HSE06 on r²SCAN+rVV10 geometries gives Zn/Zr co-substituted AlN in the layered hexagonal phase, kept flat, with cation-site fractions of 16.7% and 16.7%, respectively (cell and ions relaxed to zero stress, single Al32Zn8Zr8N48 SQS cell) (remark: not checked against measurements) a relative energy (wurtzite phase = 0) of 162.2 meV per formula unit. LDA gives AlN in the flat-layer P6_3/mmc-type hexagonal structure (planarity imposed), 4.17% of cation sites occupied by Lu (cell and ions relaxed to zero stress, single Al46Lu2N48 SQS cell) (remark: not checked against measurements) a relative energy (wurtzite phase = 0) of 173.0 meV per formula unit. GGA-PBEsol predicts that rock-salt AlN co-doped with 25 at.% Ca and 25 at.% Hf (cation basis) (cell and ions relaxed to zero stress, single Al24Ca12Hf12N48 SQS cell) (remark: the same calculation in r2SCAN+rVV10 missed its lab check) has a relative energy (wurtzite phase = 0) of 22.3 meV per formula unit. r²SCAN gives Al0.67Sc0.33N in the flat-layer P6_3/mmc-type hexagonal structure (planarity imposed), 2.08% of cation sites occupied by La (cell and ions relaxed to zero stress, single Al31Sc16LaN48 SQS cell) (remark: not checked against measurements) a relative energy (wurtzite phase = 0) of 110.8 meV per formula unit. GGA-PBEsol gives zinc blende AlN with B on 16.7% of the cation sites and Y on 16.7% of the cation sites (stress-free, one quasi-random Al32B8Y8N48 cell) (remark: not checked against measurements) a relative energy (wurtzite phase = 0) of 54.9 meV per formula unit. LDA predicts that layered hexagonal (held flat) AlN with Zn on 25% of the cation sites and Hf on 25% of the cation sites (stress-free, one quasi-random Al24Zn12Hf12N48 cell) (remark: not checked against measurements) has a relative energy (wurtzite phase = 0) of 88.4 meV per formula unit. r²SCAN+rVV10 predicts that rs-AlN with 33.3 cation% Dy (cell and ions relaxed to zero stress, single Al32Dy16N48 SQS cell) (remark: this method missed its lab check) has a relative energy (wurtzite phase = 0) of 314.4 meV per formula unit. HSE06 on r²SCAN+rVV10 geometries predicts that GaN in the flat-layer P6_3/mmc-type hexagonal structure (planarity imposed), 16.7% of cation sites occupied by B (cell and ions relaxed to zero stress, single Ga40B8N48 SQS cell) (remark: not checked against measurements) has a relative energy (wurtzite phase = 0) of 386.5 meV per formula unit. GGA-PBEsol predicts that layered hexagonal (held flat) AlN with Mg on 16.7% of the cation sites and Ta on 8.33% of the cation sites (stress-free, one quasi-random Al36Mg8Ta4N48 cell) (remark: not checked against measurements) has a relative energy (wurtzite phase = 0) of 92.7 meV per formula unit. r²SCAN+rVV10 gives rock-salt AlN co-doped with 16.7 at.% Zn and 8.33 at.% V (cation basis) (cell and ions relaxed to zero stress, single Al36Zn8V4N48 SQS cell) (remark: this method missed its lab check) a relative energy (wurtzite phase = 0) of 351.6 meV per formula unit. GGA-PBEsol predicts that zincblende Ga0.75Sc0.25N with 12.5% In cation substitution (cell and ions relaxed to zero stress, single Ga30Sc12In6N48 SQS cell) (remark: not checked against measurements) has a relative energy (wurtzite phase = 0) of 44.6 meV per formula unit. r²SCAN predicts that cubic (B1) Al0.75Sc0.25N with 18.8% Be on the cation sublattice and 6.25% compensating vacancies on the N sublattice (cell and ions relaxed to zero stress, single Al27Sc12Be9N45 SQS cell) (remark: the same calculation in r2SCAN+rVV10 missed its lab check) has a relative energy (wurtzite phase = 0) of 150.7 meV per formula unit. HSE06 on r²SCAN+rVV10 geometries gives Zn/W co-doped zinc-blende AlN (25% Zn and 8.33% W, as fractions of cation sites) (cell and ions relaxed to zero stress, single Al32Zn12W4N48 SQS cell) (remark: not checked against measurements) a relative energy (wurtzite phase = 0) of -28.4 meV per formula unit. GGA-PBEsol predicts that the layered hexagonal polymorph of AlN (kept unbuckled) with zinc on 12.5% of the metal sites and 4.17% of the nitrogen sites vacant for charge balance (cell and ions relaxed to zero stress, single Al42Zn6N46 SQS cell) (remark: not checked against measurements) has a relative energy (wurtzite phase = 0) of 170.2 meV per formula unit. LDA predicts that Mg/Hf co-substituted GaN in the layered hexagonal phase, kept flat, with cation-site fractions of 16.7% and 16.7%, respectively (cell and ions relaxed to zero stress, single Ga32Mg8Hf8N48 SQS cell) (remark: not checked against measurements) has a relative energy (wurtzite phase = 0) of 218.6 meV per formula unit. GGA-PBEsol predicts that rock salt AlN with Er on 50% of the cation sites (stress-free, one quasi-random Al24Er24N48 cell) (remark: the same calculation in r2SCAN+rVV10 missed its lab check) has a relative energy (wurtzite phase = 0) of 146.1 meV per formula unit.